{"formula": "In2GeTe4", "sg": "I-42m", "xc": "r2SCAN+rVV10", "magnitude of e²qQ/h at the Ge site [MHz]": 2.29, "max. NQR freq. (Ge) [MHz]": 0.382, "zz component of the Te electric-field-gradient tensor in its principal axis system [×10²¹ V/m²]": -22.3, "Te-site field-gradient asymmetry parameter": 0.51}